DFT results

compound, space group, case, method, result
3C-SiC, F-43m, Sc on Si's site, "the study of a defect (r2SCAN, against HSE06's band edges, with one trapped carrier's self-interaction removed)", E_f(defect) at E_F = (E_V + E_C)/2 for the most favorable chemical potentials 3.36 eV; defect emission peak energy 1.12 eV; classical barrier for nonradiative carrier capture 0.83 eV
La2ZrS5, Pnma, interstitial H, "the study of a defect (r2SCAN, against HSE06's band edges)", E_f(defect) at E_F = (E_V + E_C)/2 for the most favorable chemical potentials 1.19 eV; formation energy of interstitial H⁺ with the Fermi level at the valence band maximum 0.25 eV
Ag₂SeO₄ (silver(I) selenate), Fd3̄m, H interstitial, "the study of a defect (r2SCAN, against HSE06's band edges)", E_f(defect) at E_F = (E_V + E_C)/2 for the most favorable chemical potentials 0.54 eV
guanajuatite (dibismuth triselenide), -, H interstitial, "the study of a defect (r2SCAN+rVV10, against HSE06's band edges)", E_f(defect) at E_F = (E_V + E_C)/2 for the most favorable chemical potentials 0.94 eV
Se₂SnSr, Pmn2₁, H interstitial, "the study of a defect (r2SCAN, against HSE06's band edges)", E_f(defect) at E_F = (E_V + E_C)/2 for the most favorable chemical potentials 1.58 eV; formation energy of interstitial H⁺ with the Fermi level at the valence band maximum (H₂ gas reference) 1.21 eV
BPS₂Se₂, C2, Be substitutional on B, "the study of a defect (r2SCAN+rVV10, against HSE06's band edges)", E_f(defect) at E_F = (E_V + E_C)/2 for the most favorable chemical potentials 0.47 eV
CuAlTe₂ (copper aluminium ditelluride), P4̄m2, H interstitial, "the study of a defect (r2SCAN, against HSE06's band edges)", E_f(defect) at E_F = (E_V + E_C)/2 for the most favorable chemical potentials 1.50 eV
Cu₃LiS₄Si, Pnma, P substitutional on S, "the study of a defect (r2SCAN+rVV10, against HSE06's band edges)", E_f(defect) at E_F = (E_V + E_C)/2 for the most favorable chemical potentials 0.29 eV
Ca6WH12, R-3, interstitial H, "the study of a defect (r2SCAN+rVV10, against HSE06's band edges)", E_f(defect) at E_F = (E_V + E_C)/2 for the most favorable chemical potentials -0.49 eV
CaF₄Pd, I4/mcm, Na substitutional on Ca, "the study of a defect (r2SCAN, against HSE06's band edges, with one trapped carrier's self-interaction removed)", E_f(defect) at E_F = (E_V + E_C)/2 for the most favorable chemical potentials -0.21 eV
KS₂Y, R3̄m, P substitutional on S, "the study of a defect (r2SCAN+rVV10, against HSE06's band edges)", E_f(defect) at E_F = (E_V + E_C)/2 for the most favorable chemical potentials 1.33 eV; acceptor PL peak energy 1.35 eV; classical barrier for nonradiative carrier capture 0.76 eV
vacancy-ordered double perovskite rubidium hexabromoplatinate(IV), Fm3̄m, H interstitial, "the study of a defect (r2SCAN+rVV10, against HSE06's band edges, with one trapped carrier's self-interaction removed)", E_f(defect) at E_F = (E_V + E_C)/2 for the most favorable chemical potentials 1.31 eV
Al₂Li₂O₁₀Si₃, P1̄, F substitutional on O, "the study of a defect (r2SCAN, against HSE06's band edges, with one trapped carrier's self-interaction removed)", E_f(defect) at E_F = (E_V + E_C)/2 for the most favorable chemical potentials -0.02 eV
LuCdO(BO3), Pnma, interstitial H, "the study of a defect (r2SCAN, against HSE06's band edges)", E_f(defect) at E_F = (E_V + E_C)/2 for the most favorable chemical potentials 0.46 eV
beta-AsLiSe₂, -, H interstitial, "the study of a defect (r2SCAN+rVV10, against HSE06's band edges)", E_f(defect) at E_F = (E_V + E_C)/2 for the most favorable chemical potentials 1.06 eV
rock salt calcium monoselenide, Fm3̄m, Na substitutional on Ca, "the study of a defect (r2SCAN, against HSE06's band edges, with one trapped carrier's self-interaction removed)", E_f(defect) at E_F = (E_V + E_C)/2 for the most favorable chemical potentials -0.35 eV